Computed values

gaseous CHF2CHF (name: 1,2,2-trifluoroethyl radical) was studied in ωB97X-D3(BJ), where its lowest spin population on any one CH group from Hirshfeld analysis equals 0.08 and its Hirshfeld spin pop. per CH group (max) equals 0.73.
Within ωB97X-D3(BJ), gaseous C6H5I⁻ (doublet, anion of: iodobenzene) is found to have a lowest spin population on any one CH group from Hirshfeld analysis of -0.02 and a Hirshfeld spin pop. per CH group (max) of 0.04.